Simulation summary

tetragonal Au3PdH (space group P4/mmm) by PBEsol → crystal density 17.04 g cm⁻³, decomposition energy ΔE_d (compound minus competing phases) 29 meV/atom, DOS at E_F 0.24 per eV per atom
monoclinic BiKO2 (space group C2/c) by r2SCAN+rVV10 → crystal density 6.31 g cm⁻³, decomposition energy ΔE_d (compound minus competing phases) -46 meV/atom, cohesive energy (E_coh) 3.84 eV atom⁻¹
rhombohedral Hf6Al6Ga6ScLa6Ca6SbO48 (space group R-3) by r2SCAN → crystal density 5.87 g cm⁻³, decomposition energy ΔE_d (compound minus competing phases) 10 meV/atom, cohesive energy (E_coh) 6.47 eV atom⁻¹
Zr2WN2 (space group I4/mmm) by r2SCAN → crystal density 10.15 g cm⁻³, decomposition energy ΔE_d (compound minus competing phases) 41 meV/atom, cohesive energy (E_coh) 7.31 eV atom⁻¹, DOS at E_F 0.25 per eV per atom
rhombohedral ThLaSbS (space group R3m) by rev-vdW-DF2 → crystal density 7.69 g cm⁻³, decomposition energy ΔE_d (compound minus competing phases) 49 meV/atom, DOS at E_F 0.36 per eV per atom
tetragonal BaXeF8 (space group P422) by r2SCAN+rVV10 → crystal density 4.81 g cm⁻³, decomposition energy ΔE_d (compound minus competing phases) 13 meV/atom, cohesive energy (E_coh) 2.72 eV atom⁻¹
orthorhombic Hf2GaSbO8 (space group Immm) by r2SCAN → crystal density 8.00 g cm⁻³, decomposition energy ΔE_d (compound minus competing phases) 41 meV/atom, cohesive energy (E_coh) 6.16 eV atom⁻¹
KBaBiWO6 (space group P21/m) by r2SCAN → crystal density 6.99 g cm⁻³, cohesive energy (E_coh) 5.34 eV atom⁻¹
tetragonal Rb3P6N11 (space group P4bm) by PBEsol → crystal density 4.08 g cm⁻³, decomposition energy ΔE_d (compound minus competing phases) 304 meV/atom
monoclinic NOPF6 (space group Pc) by r2SCAN+rVV10 → crystal density 2.81 g cm⁻³, decomposition energy ΔE_d (compound minus competing phases) -42 meV/atom, cohesive energy (E_coh) 3.97 eV atom⁻¹
chalcopyrite NaPN2 by r2SCAN+rVV10 → crystal density 3.20 g cm⁻³, decomposition energy ΔE_d (compound minus competing phases) -227 meV/atom, cohesive energy (E_coh) 4.42 eV atom⁻¹
tetragonal Ga2Co (space group P4/mmm) by r2SCAN → crystal density 7.51 g cm⁻³, decomposition energy ΔE_d (compound minus competing phases) -17 meV/atom
IrAsTe (space group P213) by r2SCAN+rVV10 → crystal density 11.09 g cm⁻³, decomposition energy ΔE_d (compound minus competing phases) -65 meV/atom, cohesive energy (E_coh) 4.90 eV atom⁻¹; vs lab value: IrAsTe (pyrite type, Pa-3): density 11.19 g/cm³ (298 K, X-ray density)
trigonal Hf2ScC2 (space group P-3m1) by r2SCAN+D4 → crystal density 9.35 g cm⁻³, DOS at E_F 0.367 per eV per atom
rhombohedral NiBiPb6TlSi6O21 (space group R-3) by r2SCAN → crystal density 6.93 g cm⁻³, decomposition energy ΔE_d (compound minus competing phases) 22 meV/atom, cohesive energy (E_coh) 5.30 eV atom⁻¹
orthorhombic BiYCs3Sb (space group Pmmm) by r2SCAN → crystal density 4.22 g cm⁻³, decomposition energy ΔE_d (compound minus competing phases) 316 meV/atom, cohesive energy (E_coh) 2.31 eV atom⁻¹, DOS at E_F 0.56 per eV per atom
Li7MgCu4Ge4 (space group P-43m) by PBEsol → crystal density 4.91 g cm⁻³, DOS at E_F 0.25 per eV per atom
Fe4AsTe3 (space group P-43m) by r2SCAN → crystal density 5.41 g cm⁻³, cohesive energy (E_coh) 3.42 eV atom⁻¹
orthorhombic Pd6PH2 (space group Cmcm) by r2SCAN → crystal density 10.22 g cm⁻³, decomposition energy ΔE_d (compound minus competing phases) 74 meV/atom, cohesive energy (E_coh) 3.84 eV atom⁻¹, DOS at E_F 0.35 per eV per atom
Li5Sn2 (space group R-3m) by r2SCAN → crystal density 3.57 g cm⁻³, decomposition energy ΔE_d (compound minus competing phases) -2 meV/atom, DOS at E_F 0.15 per eV per atom; vs lab value: density 3.54 g/cm³ (rhombohedral, from lattice constants)
tetragonal TcMoN (space group P4/nmm) by PBEsol → crystal density 10.09 g cm⁻³, decomposition energy ΔE_d (compound minus competing phases) 128 meV/atom, DOS at E_F 0.68 per eV per atom
cubic MgKBO3 (space group P213) by r2SCAN+rVV10 → crystal density 2.60 g cm⁻³, decomposition energy ΔE_d (compound minus competing phases) 7 meV/atom, cohesive energy (E_coh) 5.60 eV atom⁻¹; vs lab value: density 2.543 g/cm³ (powder, X-ray density, X-ray diffraction)
calcite-type FeBO3 by r2SCAN+U → crystal density 4.23 g cm⁻³, decomposition energy ΔE_d (compound minus competing phases) -20 meV/atom; vs lab value: density 4.28 g/cm³ (trigonal, 298 K, X-ray density)
cubic InCa3O (space group Pm-3m) by r2SCAN → crystal density 3.63 g cm⁻³, decomposition energy ΔE_d (compound minus competing phases) -2 meV/atom, cohesive energy (E_coh) 3.87 eV atom⁻¹, DOS at E_F 0.62 per eV per atom